{"compound": "Cd3AsI3", "space_group": "Pm, #6", "system": "Zn atom occupying a Cd lattice site (Zn(Cd)) (site 3 of 3), 1 in 12", "method": "DFT (r2SCAN)", "energy of substitution [eV]": -0.03}
{"compound": "Na2Pb2S3", "space_group": "P-1", "system": "In substituting for Pb, 1 in 10", "method": "DFT (PBEsol)", "energy of substitution [eV]": 0.61}
{"compound": "V4C2PS", "space_group": "P-6m2", "system": "neutral S-on-C antisite, 32-atom cell", "method": "LAK", "density of states within about 0.4 eV of the Fermi energy [states/eV per atom]": 0.601}
{"compound": "TaTi2O6", "space_group": "P42/mnm, #136", "system": "(001) surface plane, 4.5 Å film", "method": "BLYP", "magnetic moment [μB per atom]": 0.11}
{"compound": "Tl2RuCl2Br4", "space_group": "C2/m, #12", "method": "PBEsol+DMFT", "largest long-lived d-shell local moment in the paramagnetic state [Bohr magnetons]": 1.709, "largest instantaneous d-electron local moment [Bohr magnetons]": 2.113}
{"compound": "ZrFe5Ga7", "space_group": "Cm, #8", "method": "PBEsol+DMFT", "largest long-lived d-shell local moment in the paramagnetic state [Bohr magnetons]": 1.694, "largest instantaneous d-electron local moment [Bohr magnetons]": 2.272}
{"compound": "Zr2Ge", "space_group": "P4/nmm, #129", "system": "(100) surface plane, 9.8 Å film", "method": "hybrid DFT (HSE06)", "density of states within about 0.2 eV of the Fermi energy [states/eV per atom]": 0.804}
{"compound": "Ti5RhPd4", "space_group": "P4/mmm, #123", "system": "Sc atom occupying a Ti lattice site (Sc(Ti)) (site 1 of 3), 1 in 20", "method": "DFT (PBEsol)", "energy of substitution [eV]": -0.12}